HSE predicts that MgV2O5 [Cmcm] (at 12 GPa) has a net magnetic moment μ of 0.2 μ_B/atom. GGA-PBEsol gives Bi2SbS4 [Imma, orthorhombic] (+2% strain along [100], no Poisson relaxation) a theoretical band gap of 0.0 eV.